* PbSrAsSbO6 (F-43m): MACE-MPA-0 (machine-learned potential) heat of formation -1.6 eV per atom
* TlSeS (P2₁/c, No. 14), at 1.5 GPa: rev-vdW-DF2 maximum first-shell S–neighbour separation r_max 2.583 Å
* Ba₃CaPb₂O₈ (P-3m1, No. 164): DFT (PBEsol) min. optical phonon freq. at Γ (imag. as negative) -119.8 cm⁻¹
* CaIrO₃ (P6₃22, No. 182), at 4 GPa: r2SCAN meta-GGA a 5.401 Å, lattice parameter c 5.170 Å, ρ_calc 7.126 g cm⁻³, average nearest-neighbor distance ⟨d_NN⟩ 2.079 Å, shortest Ir–neighbor distance in the first coordination shell 2.015 Å, maximum first-shell Ir–neighbour separation r_max 2.015 Å
* Na₂AuGaF₆ (C2/m, No. 12): HSE06 hybrid DFT m_e* 0.78 m_e
* L21 FeCo₂Ga, +1.6% biaxial strain in the (001) plane: DFT-LDA density of states N(E) averaged over approximately E_F ± 0.2 eV 0.374 states/eV per atom, ⟨v_F⟩ 4.813 10⁵ m/s, DOS spin polarization near E_F 23.38 %, max. atomic spin moment m_s 2.665 μ_B
* Sc₂CrAg (P4/mmm, No. 123): TM (remark: doubtful: it includes the strain energy of another functional's geometry) heat of formation 0.0 eV per atom
* Ba3La6CoCu2 (P-31m), P-31m order with 67% unlike pairs: HSE06 hybrid DFT calculated band gap E_g 0.0 eV
* 4H-SiC (P6₃mc, No. 186), started as P63mc: PBEsol+D3(BJ) relative total energy (P3m1 phase taken as zero) -0.56 meV/atom
* CrRu2ZnCd (Pmmn): BEEF-vdW density of states N(E) averaged over approximately E_F ± 0.4 eV 0.828 states/eV per atom
* MgCd₄S₃Te₂ (R3m, No. 160), +3% uniaxial strain along [0001], other dimensions held: r2SCAN meta-GGA calculated band gap E_g 0.4 eV
* PrScSb (I4/mmm, No. 139): HSE06 hybrid DFT density of states N(E) averaged over approximately E_F ± 0.2 eV 0.437 states/eV per atom, DOS spin polarization near E_F 55.09 %, max. atomic spin moment m_s 2.363 μ_B
* In₂AlP₃ (Imm2, No. 44), on the lattice of In2AlAs3: r2SCAN meta-GGA (remark: without LO-TO splitting) top zone-centre optical mode 361 cm⁻¹
* MgHg₄Se₂Te₃ (R3m, No. 160): MACE-MPA-0 (machine-learned potential) compression modulus 37 GPa
* ordered Ge₀.₅Si₀.₅O₂ (P-42₁m, No. 113), +0.8% biaxial strain in the (100) plane: LAK calculated direct band gap 3.936 eV
* Fe₃GeO₄ (I-42m, No. 121), at 6 GPa: DFT-LDA (remark: not the ground state) calculated band gap E_g 0.0 eV